* Mg3P2 [Pn-3m], Se substituting for P, 6.25% Se: PBEsol (remark: doubtful) cell spin magnetic moment 0.180 μB, largest atomic spin magnetic moment 0.001 μB
* wadsleyite (Mg2SiO4) [Imma], Al substituting for Mg (site 1 of 3), 1 in 8: PBE+U+D3(BJ) cell spin magnetic moment 1 μB, largest atomic spin magnetic moment 0.262 μB
* 6H-SiC [P63mc], P substituting for Si (site 3 of 3), 4.17% P: PBE (remark: doubtful) cell spin magnetic moment 0.315 μB, largest atomic spin magnetic moment 0.011 μB
* CdHgCa₂S₄ (cadmium mercury calcium sulfide) [P3m1], P_S defect (next to 1 Ca and 3 Cd), 25% P: PBE (remark: doubtful) cell spin magnetic moment 0.184 μB, largest atomic spin magnetic moment 0.094 μB
* LiNbO3-type LiTaO₃, neutral V_Li defect, 40-atom cell: WC cell spin magnetic moment 1 μB, largest atomic spin magnetic moment 0.118 μB
* MgCdZn2O4 [Pm], neutral Mg vacancy, 32-atom cell: PBEsol (remark: doubtful: the moment doesn't fit the electron count, so bands are partly filled on this k-mesh) cell spin magnetic moment 1.886 μB, largest atomic spin magnetic moment 0.192 μB
* ordered RuGe₀.₇₅Si₀.₂₅ [R3], Co_Ru defect (next to 6 Ge, 6 Ru and 1 Si), 1 in 16: rSCAN (remark: doubtful: the moment doesn't fit the electron count, so bands are partly filled on this k-mesh) cell spin magnetic moment 1.559 μB, largest atomic spin magnetic moment 1.319 μB
* ordered Ge₀.₂₅Si₀.₇₅ [P2/m], neutral V_Si defect (next to 2 Ge and 2 Si), 32-atom cell: PBE (remark: doubtful: the moment doesn't fit the electron count, so bands are partly filled on this k-mesh) cell spin magnetic moment 0.518 μB, largest atomic spin magnetic moment 0.091 μB
* beta-Si₃N₄ [P6₃/m], C_N defect (site 1 of 2), 1 in 16: PBEsol (remark: doubtful) cell spin magnetic moment 1 μB
* MgZnSn₄O₁₀ (magnesium zinc tin oxide) [Amm2], N_O defect (next to 3 Sn and 1 Zn), 10% N: WC cell spin magnetic moment 1 μB, largest atomic spin magnetic moment 0.649 μB
* InSc₃O₆ (indium scandium oxide) [R3], Pb_In defect, 1 in 4: r2SCAN cell spin magnetic moment 1 μB, largest atomic spin magnetic moment 0.242 μB
* MnO (manganese oxide) [R3̄m], Cl_O defect, 1 in 14: PW91 (remark: doubtful) cell spin magnetic moment 0.001 μB, largest atomic spin magnetic moment 4.242 μB
* Ba₂TiO₄ (barium titanium oxide) [I4/mmm], neutral V_O defect (next to 2 Ti), 35-atom cell: PBEsol (remark: doubtful: the moment doesn't fit the electron count, so bands are partly filled on this k-mesh) cell spin magnetic moment 1.111 μB, largest atomic spin magnetic moment 0.124 μB
* Mg2Zn4S3Te3 [P3m1], Sb substituting for S (site 2 of 3), 1 in 9: PBE0 (remark: doubtful) cell spin magnetic moment 0.000 μB, largest atomic spin magnetic moment 0.000 μB
* w-AlN, neutral Hᵢ defect, 36-atom cell: PBEsol cell spin magnetic moment 1 μB, largest atomic spin magnetic moment 0.417 μB
* InGa₃Al₂N₆ (indium gallium aluminum nitride) [Cm], Mn_Al defect (site 1 of 2), 25% Mn: PW91 cell spin magnetic moment 3.999 μB, largest atomic spin magnetic moment 3.439 μB